| crystal | space group | system | method | volume in PBEsol [Å³ per atom] | formation energy in PBEsol [eV per atom] |
|---|---|---|---|---|---|
| HfCo2B2 | I4/mmm | compare: mixture | GGA-PBEsol | 9.89 | -0.753 |